Simulation summary

crystal & method & remark & reaction energy (each species adsorbed separately) [eV] \\
\hline
CH3C(CH2)CH3(ads) → CH3C(CH)CH3(ads) + H(ads) on RuAl(110) with mixed Al/Ru termination & r²SCAN+rVV10//rev-vdW-DF2 & not checked against measurements; the slab's lower magnetic state isn't used & -0.24 \\